{"compound": "gas-phase protolysis CuCl + CH3CH(CH3)OH → Cu(CH3CH(CH3)O) + HCl", "method": "ωB97X-D3(BJ)", "length of the newly formed Cu–O bond in the first product [Å]": 1.80, "Mayer bond index for the Cu-O bond formed in the first product": 0.83, "Hirshfeld atomic charge of copper in product 1 [e]": 0.41, "new H–Cl bond length in the second product [Å]": 1.28, "Mayer's bond order for the new hydrogen-chlorine bond in the second-listed product": 0.99}
{"compound": "gaseous Cu(acac)(N2)", "system": "acac: acetylacetonato", "method": "PBE0-D3(BJ)", "central-atom-to-ligand Cu-O distance [Å]": 1.925, "central-atom-to-ligand Cu-N distance [Å]": 1.797, "partial charge on the central Cu from IAO population analysis [e]": 0.82, "QTAIM atomic charge q(Cu) at the central atom [e]": 0.83}
{"compound": "the product complex of the gas-phase ligand exchange Cu(dmap)2 + Si2H6 → CuH(dmap) + CH3N(CH3)CH2CH(CH3)OSiH2SiH3", "system": "doublet; dmap: 1-dimethylamino-2-propoxide", "method": "ωB97X-D3(BJ)", "r_Cu–O (bond cleaved in the reaction) [Å]": 2.02, "Mayer bond order of the Cu–O bond broken in the reaction": 0.32, "r_Si–H (bond cleaved in the reaction) [Å]": 4.30, "Mayer bond order of the Si–H bond broken in the reaction": 0.00, "copper–hydrogen distance for the bond that the reaction forms [Å]": 1.53, "Mayer bond order of the new Cu–H bond made by the reaction": 0.96}